Calculated properties

When Nb3GaC2 (P63/mmc) is calculated with r2SCAN, the formation energy from the elements is -0.6 eV atom⁻¹.
When the (10-10) surface of Nb2Fe3Al (P63/mmc) is calculated with r2SCAN, the surface energy σ is 2.6 J m⁻².
We ran r2SCAN, for the best-conducting or the mean polarisation on orthorhombic thulium nickel germanide TmNi6Ge6 (Immm) (remark: above a zero of ε1 at 1.73 eV that is too damped to count) and found that its lowest plasmon excitation energy (polarization-averaged or polarized along the best-conducting direction) is 18.29 eV.
When Dy4Rh7Ge6 (Im-3m) is calculated with r2SCAN (remark: 4f levels left out), the theoretical band-gap energy is 0.0 eV.